Computed values

| crystal | space group | case | theory | calculated E_gap [eV] |
|---|---|---|---|---|
| CdMgCl4 | - | free-standing 2D crystal, in-plane strain: +3.2%, biaxial | HSE | 5.5 |
| InGa2AlAs4 | R3m | - | PBE0+D3(BJ) | 1.4 |